First-principles data

When the removal of one surface atom as H2O(g) on initially bare ZrO2(-111) (monoclinic phase) + 3.0 HCl/nm² adsorbed (1.33 nm² cell) is calculated with RPBE//r2SCAN+rVV10 (remark: not checked against measurements; an upper bound), the energy required for removal at the least strongly held site found, any ligands being taken from the surface is 1.05 eV. We ran ωB97M-V/SMD//B3LYP-D4 on the aqueous oxidation of the Ge-Sn bond of GeH3-SnH3 (a cluster model of GeSn) by HO2⁻ (3 further explicit waters, etchant at 1 mol/L, an alternative to the lowest path found, multistep oxidation) (remark: this method missed its lab check) and found that its Gibbs free energy barrier at 25 °C (largest rise from the reactants or any preceding minimum) is 108.1 kJ/mol. When Mo-site W in free-standing 2H-MoS2 single layer is calculated with HSE06 (remark: such sites, shapes and spins missed their lab check), the M_tot (spin only, q = 0) is 0.0 μ_B, the shortest W–S bond length, charge state 0 is 2.39 Å and the W Bader charge, charge state 0 is 1.51 e. When a surface O atom (bonded to 2 Al, and to Hf of the adsorbate; 0.2 Å above the adsorbate-free surface's top heavy atom; one of 2 alike) beside intact adsorbed HfCl4 on bare amorphous Al2O3 (coverage 0.90 per nm²) is calculated with r2SCAN on r2SCAN+rVV10 geometries (remark: one small patch, and a learned potential made the glass; at best metastable, as a reacted form is lower), the Bader effective charge of oxygen in the ground state is -1.53 e, the Bader charge on O in the core-hole state, including the charge of the hole is -0.89 e and the range of initial-state O 1s core-level shifts among like atoms (max − min) is 0.17 eV. When the fragmentation Ta(NH)F(a) → TaF(a) + NH(a) on (10-11)-oriented ε-TaN with nitrogen termination is calculated with rev-vdW-DF2 (remark: the saddle has no imaginary mode on a rigid slab), the transition-state Ta–N bond length for the bond being broken is 3.18 Å, the Bader charge on the adsorbate in the transition state (net) is -0.28 e and the ZPVE correction to the forward barrier height is -0.02 eV. When the reaction cyclo[C(CHC)CHCHCHCH]* → CHCHCHCHCCHC* on Ru(10-11) is calculated with optB88-vdW//rev-vdW-DF2 (remark: the same calculation in rev-vdW-DF2 missed its lab check), the barrier height from the adsorbed reactant to the transition state is 0.90 eV. When cleavage along a (0001) plane decorated with N interstitials in Co (No. 194) (4.78 N per nm² or 1 per 4 primitive cells of the plane, neutral cell, cut between atomic planes 1.98 Å apart) is calculated with r2SCAN+rVV10 on rescaled PBEsol geometries (remark: not checked against measurements), the W_sep(with N) − W_sep(pure) per N atom for rigid cleavage is -0.54 eV, the maximum traction under rigid separation (estimated at the PBEsol peak-traction opening) is 35.2 GPa and the relative change in maximum cleavage stress compared with the pristine crystal, estimated at the PBEsol peak-stress separation is -4.5 %. We ran r2SCAN on r2SCAN+rVV10 geometries on a wurtzite GaN (11-20) slab model (space group P63mc, 10 cation layers, no substrate) (with 1 HF taken up on each face per 29 Å² cell) (remark: not checked against measurements) and found that its surface energy σ (mean of both faces, relative to the crystal and free HF at 0 K) is 0.6 J/m2, its energy relative to bulk wurtzite (P63mc) and isolated HF at 0 K is 110.1 meV per cation and its ΔE_ads per HF vs. the bare slab (exothermic if negative) is -2.406 eV. We ran ωB97M-V//ωB97X-D3(BJ) on the gas-phase dissociative electron attachment e⁻ + Nb(NtBu)(OH)2 → Nb(OH)2 + NtBu⁻ (remark: not checked against measurements) and found that its thermochemical threshold at 0 K is 4.81 eV. When the reaction O-[C3H9Si]* + HfI4 → O-HfI3* + [C3H9Si]I at a full inhibitor layer of (dimethylamino)trimethylsilane (bound by SiMe3(NMe2) + H* → SiC3H9* + C2H7N; 2.5 per nm²), less one molecule per cell, on amorphous HfO2 with 6.7 OH per nm² (1.19 nm² cell) is calculated with r2SCAN+rVV10 (remark: one patch of a glass that a learned potential made), the q_B(reacting O, TS) from Bader charge analysis is -1.30 e, the q_B(reacting Si, TS) from Bader charge analysis is 2.71 e, the q_B(reacting Hf, TS) from Bader charge analysis is 2.32 e and the q_B(reacting I, TS) from Bader charge analysis is -0.51 e. When wurtzite Al0.67Sc0.33N with 4.17% Ca and 4.17% Ti on the cation sublattice (stress-free, one quasi-random Al28Sc16Ti2Ca2N48 cell, single domain) is calculated with LDA (remark: not checked against measurements), the piezoelectric coefficient e33 is 2.98 C/m2, the piezoelectric coefficient e31 is -0.77 C/m2, the piezoelectric coefficient e15 is -0.26 C/m2 and the e31,f is -3.28 C/m2. We ran r2SCAN+rVV10 on the etch reaction HfF4(s) + C2H6(g) → HfF3(C2H5)(g) + HF(g) of HfF4 bulk (C2/c) and found that its overall reaction energy per atom removed is 5.07 eV. When polar orthorhombic (Pca21) ZrO2 with Ce on 12.5% of the cation sites, with the dopants filling adjacent cation planes in turn, normal to the polar phase's c axis (stress-free, Zr28Ce4O64 cell, uniform polarization reversal with oxygen crossing the cation planes, through Pbcm) is calculated with r2SCAN+rVV10, the saddle-point volume per cation site is 33.94 Å³ and the calculated bandgap (at the transition state) is 2.4 eV. When an isolated Ne⁰–Sr⁰ atom pair (lowest electronic state found, relative to the separate atoms) is calculated with scalar-relativistic PBE0 (remark: not checked against measurements), the interatomic potential energy U(r) at r = 3 Å is 0.125 eV, the interatomic potential energy U(r) at r = 3.25 Å is 0.074 eV and the interatomic potential energy U(r) at r = 3.5 Å is 0.040 eV. When gaseous GeHMe2Cl (name: chlorodimethylgermane) is calculated with binary-encounter-Bethe (BEB) theory on Hartree-Fock orbitals with an ωB97M-V threshold (remark: not checked against measurements), the peak total electron-impact ionisation cross-section is 12.5 Å² and the peak position of the electron-impact ionization cross section is 70 eV. We ran RPBE on r2SCAN+rVV10 geometries on single Bi atom on a pristine 2D GaSe sheet, one monolayer thick and freestanding (remark: the same calculation in r2SCAN+rVV10 missed its lab check) and found that its binding strength at the deepest site, measured from the isolated atom (positive if bound) is -0.08 eV and its saddle-point energy for permeation relative to the free atom is 2.70 eV.